Simulation summary

PBEsol on HSE06 geometries gives Ag on In's site in bixbyite In2O3 (space group Ia-3) (charge -1, spin 1/2, on the In site with 6 O at a mean 2.19 Å, about C2 symmetry, nucleus: In with 6 O at 2.14 to 2.24 Å, 3.77 Å from the atom with the most spin, mean of 2 alike) (remark: the sign means little, as η is near 1) a quadrupole coupling eQVzz/h of ¹¹⁵In of 83.6 MHz.